At the DFT-r2SCAN level, gallium impurity atoms dissolved in ditantalum nitride (P-31m, trigonal) (chemical potentials bounded by the elemental phases or spontaneous vacancy formation, competing compounds not considered) (remark: not checked against measurements) shows an equilibrium activation energy of diffusion as an interstitial, from its most stable site (Ta-rich) of 4.70 eV and an equilibrium activation energy of diffusion as an interstitial, from its most stable site (N-rich) of 6.24 eV. At the RPBE//r²SCAN+rVV10 level, the reaction 1/2 H2(g) → H(surface) on initially bare Mo(100), after adsorbing 5.1 H per nm² (0.79 nm² cell) (remark: r2SCAN+rVV10 missed its lab check; a rebuilt layer, which a real surface needn't reach; r2SCAN+rVV10's magnetism here may be an artefact) shows a mean reaction energy (from zero up to this coverage) of -0.55 eV and a mean reaction energy (from 2.5 per nm² up to this coverage) of -0.45 eV. At the harmonic transition-state theory on rev-vdW-DF2 level, the reaction CCHCCCHCHCC* → CCCHCHCC* + CHC* on Rh(100) (remark: this method missed its lab check on barriers; the barrier may be too low, as DFT didn't follow the whole path) shows a log10 of the forward rate constant in s⁻¹ (200 °C) of 2.8, a log10 of the forward rate constant in s⁻¹ (300 °C) of 4.7, a log10 of the forward rate constant in s⁻¹ (400 °C) of 6.0 and a log10 of the backward rate constant in s⁻¹ (300 °C, per site at unit coverages) of 0.4. According to DD-PBE0 on HSE06 geometries, F on O's site next to a vacancy of O in ZrSiO4 (I41/amd) (charge -2, spin 1/2, about Cs symmetry, nucleus: O with 1 Si at 1.62 Å and 2 Zr at 2.13 to 2.26 Å, 3.88 Å from the atom with the most spin, mean of 2 alike) has an isotropic ¹⁷O hyperfine coupling a of -9.16 MHz, an axial ¹⁷O hyperfine coupling b (A∥ = a + 2b) of -1.34 MHz and a net spin on the atom (in its Voronoi cell) of 0.020 electrons.